{"formula": "gas-phase reaction GaH3(PMe3) → GaH3 + PMe3", "xc": "a collision-limit estimate on ωB97M(2)//PBE0-D3(BJ)", "remark": "not checked against measurements", "log10 of an upper bound on the high-pressure rate constant in s⁻¹ (200 °C)": 6.2, "log10 of an upper bound on the high-pressure rate constant in s⁻¹ (300 °C)": 8.0, "log10 of an upper bound on the high-pressure rate constant in s⁻¹ (400 °C)": 9.4}